Calculated properties

[WO₂Cl(OH)₂(H₂O)]⁻(aq), distorted coordination octahedron, total spin 0 by B3LYP-D4/C-PCM with no outer waters => highest harmonic wavenumber 3812 cm-1
clean Cu(111), 1-hexene adsorbed, 0.88 nm² surface unit cell by r2SCAN+rVV10 => change in the cell's dipole moment on adsorption (positive if its positive end points outward) 0.51 e Å, change in work function on adsorption -1.05 eV, zero-point correction to the adsorption energy -0.02 eV, harmonic entropy of adsorption (250 °C, 1 bar) -178 J/(mol K)
disilicon dinitride oxide (Cmc2₁), phosphorus–hydrogen complex (P_Si–Hᵢ), charge -2, atom: N with 1 H at 1.08 Å and 2 Si at 1.68 to 1.69 Å, 1.1 Å from the defect by r²SCAN => Bader charge of N (ground state) -2.10 e, change in the Bader charge of N (from the perfect crystal) 0.21 e
indium gallium zinc oxide (P2/m), nitrogen–vacancy complex (N_O–V_In), Ga and Zn ordered in rows, charge 0, spin 1, on the In site with 6 O at a mean 2.19 Å and the O site with 1 Ga and 3 In at a mean 2.15 Å, about C1 symmetry, nucleus: In with 5 O at 2.10 to 2.24 Å and 1 N at 2.36 Å, 2.36 Å from the atom with the most spin by PBEsol on HSE06 geometries (remark: the isotropic part lacks core polarization) => isotropic ¹¹⁵In hyperfine coupling a 219 MHz, axial ¹¹⁵In hyperfine coupling b (A∥ = a + 2b) 14.2 MHz
regular In–O bond near the interface between amorphous InGaZnO₄ and amorphous Al₂O₃ on top of it, 3.3 Å into the amorphous InGaZnO4 from interface 2, total charge 0, reaction: In-O + H2 → In-H + H-O by r2SCAN + transition-state theory with a kT/h prefactor (remark: one path at one site in one model; may include a change elsewhere in the stack; the products have a lower arrangement; not checked against measurements) => log10 of the zero-point-corrected reverse rate per second (at 125 °C) 10.6, log10 of the zero-point-corrected reverse rate per second (at 400 °C) 11.8
gas-phase dissociation SiMe2(NHtBu)⁺ → SiMe(NHtBu)⁺ + CH3 by ωB97M-V//ωB97X-D3(BJ) (remark: not checked against measurements) => dissociation energy at 0 K 4.16 eV
sphalerite-structure GaN:(Zn,Nb) with 16.7 at.% Zn and 8.33 at.% Nb relative to all cations, zero stress, one Ga₃₆Zn₈Nb₄N₄₈ special quasirandom structure (SQS) by LDA (remark: not checked against measurements) => energy relative to the wurtzite phase 56.2 meV per formula unit
Si₀.₅Ge₀.₅(100)-(2×1) with one Cl per dimer atom, etch step (*Si)SiCl3 → *SiCl + SiCl2(g) (SiCl2 leaving; once the site has reacted with 2 Cl2), surface unit cell of 1.22 nm² by r2SCAN+rVV10 (remark: this method missed its lab check on desorption; includes the strain of a crowded layer; one random arrangement of the alloy) => reaction energy (to the separated products) 0.97 eV
gaseous Ga(allyl)⁻, doublet, rearranged, anion of: (allyl)gallium by ωB97X-D3(BJ) (remark: more diffuse functions might bind the anion more; the ion is at best metastable) => shortest Ga-C distance 2.238 Å
the gas-phase dissociative electron attachment e⁻ + RhCp(py) → RhCp⁻ + pyridine, py: pyridine by ωB97M-V//ωB97X-D3(BJ) (remark: not checked against measurements) => thermochemical threshold energy at 0 K 1.38 eV
anion-substituted rock-salt GaN with O on 6.25% of the anion sublattice and compensating vacancies on 2.08% of the cation sublattice, σ = 0, Ga₄₇N₄₅O₃ supercell by r2SCAN+rVV10 => mean Bader charge of Ga 1.77 e, mean Bader charge of N -1.76 e, mean Bader charge of O -1.39 e
L12 Pd₃Y, cell and coordinates from the r²SCAN meta-GGA by HSE06 + Boltzmann transport with a constant mean free path (remark: the same calculation in r2SCAN missed its lab check) => apparent carrier density from the size of the mean Hall coefficient at 295 K 4.90 ×10²² cm⁻³, Hall mobility at 295 K per nm of mean free path 0.761 cm²/(V s)
amorphous phase of In-Ga-Zn-O with 4:1:1 cation stoichiometry, Ga atom (neighbours O at 1.79, 1.82 and 1.87 Å; nearest metal Zn at 2.74 Å; 1.77 Å from the defect) with the most spin in its sphere at an O vacancy (charge +1; the missing O was bonded to 1 In, 1 Ga and 2 Zn; nearest metals Ga at 1.8 Å, In at 2.3 Å, Zn at 2.3 Å, Zn at 2.5 Å and Zn at 3.4 Å) by r²SCAN (remark: a learned potential made the glass; it may ionize in a larger cell; this form is never the stable one in HSE06) => net s spin on the atom (in its PAW sphere) 0.080 electrons, net p spin on the atom (in its PAW sphere) 0.096 electrons, net d spin on the atom (in its PAW sphere) 0.006 electrons
a-Si₃N₄ surface bearing 4.3 NH₂ groups and 4.3 NH groups per nm², reaction C6H4N3* + H2O → benzotriazole + OH* at a full inhibitor layer of benzotriazole (bound by benzotriazole + NH2* → C6H4N3* + NH3; 3.4 per nm²), 1.16 nm² surface unit cell by r2SCAN+rVV10 (remark: its edge-sharing tetrahedra may be unusually reactive; one patch of a glass that a learned potential made; the slab has a lower form) => length of the new O-Si bond in the product 1.65 Å
CH₂CCH adsorbed on the Mo(111) surface by rev-vdW-DF2 => shortest bond from adsorbate C to surface Mo 2.21 Å, longest C-H bond length within the adsorbate 1.14 Å, longest C-C bond length within the adsorbate 1.48 Å
interstitial H in amorphous In-Ga-Zn oxide (In:Ga:Zn = 4:2:3), 168-atom sample no. 1, Fermi level at the conduction band minimum, against ½H2 by HSE06 (relaxed in HSE06) (remark: a learned potential made the glass; not checked against measurements) => formation energy at the most stable site (charge +1) -1.25 eV, formation energy at the most stable site (charge -1, counting only the hydride at -1) 0.87 eV, formation energy at the most stable site (charge -1, as a hydroxyl beside two trapped electrons) 0.76 eV
gaseous MoCl3(NEt2)⁻, quartet, anion of: trichloro(diethylamido)molybdenum by ωB97X-D3(BJ) => largest Cl-Mo-N angle 125 degrees
Mo adatom on monolayer 1H-MoS₂ (free-standing, one S vacancy in the upper face) under 2% biaxial tension, relaxed adsorption geometry, approach from above by r2SCAN+rVV10 => Bader charge of Mo 0.58 e, Hirshfeld moment of Mo 2.08 μB, net spin moment 2 μB, shortest Mo-Mo distance 2.53 Å
methylated a-SiO₂ (SiOCH model) with 2.8 Si-CH₃ and 1.4 OH per nm², pivalic acid adsorbed, cell footprint 1.45 nm², gas pressure set to 10 Pa by transition-state theory on rev-vdW-DF2//r2SCAN+rVV10 (remark: not checked against measurements; one patch of a glass that a learned potential made; the slab may have a lower form) => log10 of the equilibrium fractional coverage by the intact molecule, ignoring reactions (250 °C) -6.4
GaN (wurtzite), Sr content 8.33% and Sn content 8.33% of cation sites, no applied stress, one quasirandom Ga₄₀Sr₄Sn₄N₄₈ supercell, single-domain homogeneous reversal by way of the h-BN-type structure by r²SCAN (remark: the same calculation in r2SCAN+rVV10 missed its lab check; real films switch at far lower fields) => intrinsic coercive field from the path's steepest slope (forward) 38.4 MV/cm, intrinsic coercive field from the path's steepest slope (backward) 35.8 MV/cm
two-atom system of uncharged Ti and Tl in free space, lowest electronic state found, unrestricted calculation by scalar-relativistic Hartree-Fock (remark: unlike r2SCAN's) => net number of unpaired spins (0.4 Å apart) 3, net number of unpaired spins (0.6 Å apart) 3, net number of unpaired spins (1 Å apart) 5, net number of unpaired spins (1.1 Å apart) 5, net number of unpaired spins (1.8 Å apart) 5
monoclinic (P21/c) HfO2 with Ba on 6.25% of the cation sites and Mo on 6.25% of the cation sites, stress-free, one quasi-random Hf28Ba2Mo2O64 cell by HSE (remark: not checked against measurements) => computed band gap (counting any defect levels) 3.5 eV
Be-doped zinc-blende ZnO (4.17% of cations replaced), zero stress, one Zn₄₆Be₂O₄₈ special quasirandom structure (SQS) by r2SCAN+rVV10 => effective coordination number of Zn 4.0, mean bond length of Zn 1.964 Å, effective coordination number of Be 4.0, mean bond length of Be 1.686 Å, effective coordination number of O 3.9, mean bond length of O 1.942 Å
the reaction TiBr3* → TiBr2* + Br* on N/Ti-terminated TiN(100) by r2SCAN+rVV10//rev-vdW-DF2 (remark: the same calculation in rev-vdW-DF2 missed its lab check) => activation barrier from the adsorbed reactant 0.75 eV
NH* → H* + N* on F-precovered Rh(111) (13.9 F/nm²), 1.01 nm² surface supercell by optB88-vdW//rev-vdW-DF2 (remark: not checked against measurements; an adsorbed atom has sunk below the surface) => reaction energy (each species adsorbed separately) 1.33 eV
reaction Ir(CH3C(O)CHC(CH2)O)* → Ir* + CH3C(O)CHC(CH2)O* on Si-terminated IrSi(011) (axes b < a < c) by optB88-vdW//rev-vdW-DF2 (remark: the same calculation in rev-vdW-DF2 missed its lab check; the surface itself rearranges; the barrier may be too low, as DFT didn't follow the whole path; DFT didn't follow the whole path) => activation barrier from the adsorbed reactant 0.88 eV
dissociative attachment of a free electron to PbS₂ (gas phase, products PbS⁻ and S) by ωB97M-V//ωB97X-D3(BJ) (remark: not checked against measurements) => thermochemical threshold energy at 0 K 0.69 eV
CH₂CCH₂* → CH₂CCH* + H* on the Al-terminated θ-CuAl₂(001) surface by harmonic transition-state theory on optB88-vdW//rev-vdW-DF2 (remark: the same calculation in rev-vdW-DF2 missed its lab check on barriers; the surface itself rearranges) => log10 of the forward rate constant in s⁻¹ (200 °C) 1.1, log10 of the forward rate constant in s⁻¹ (300 °C) 3.2, log10 of the forward rate constant in s⁻¹ (400 °C) 4.7, log10 of the backward rate constant in s⁻¹ (300 °C, per site at unit coverages) 3.5, log10 of the reaction probability per collision from the gas (300 °C) 0.0
bare amorphous Al2O3, reaction Al(hfac)* + Hhfac(g) → Al(hfac)2* + H* (on O) at a top Al atom (originally bonded to 3 O), 1.11 nm² cell by ωB97M-V//r2SCAN+rVV10 (remark: not checked against measurements; a state may be metastable; crowded by its periodic images; one patch of a glass that a learned potential made) => reaction energy of the ligand's uptake -1.85 eV
free-standing Hf₀.₅Zr₀.₅O₂ slab (parent phase: tetragonal P42/nmc, orientation: (112), cation layers: 8), cations ordered in alternating Hf and Zr planes, 5 H₂O added to each face of the 37 Å² surface cell, Miller indices for a 3.6 × 3.6 × 5.2 Å cell by r2SCAN on r2SCAN+rVV10 geometries (remark: the same calculation in r2SCAN+rVV10 missed its lab check; the film left that phase as it relaxed, and what it became depends on the search; rough, as the bare film leaves this phase) => energy change from the bare film (per H2O taken up, negative if favorable) -1.204 eV
elementary step NH₂* + * → NH* + H* on Ru(0001) by RPBE//rev-vdW-DF2 (remark: not checked against measurements) => reaction energy (each species adsorbed separately) -0.55 eV
h-BN-like Al₀.₈₃Sc₀.₁₇N with 12.5% In substitution on the cation sublattice, layers constrained to be planar, zero stress, one Al₃₄Sc₈In₆N₄₈ special quasirandom structure (SQS) by r²SCAN (remark: not checked against measurements) => lattice constant a 3.416 Å, lattice constant c 4.341 Å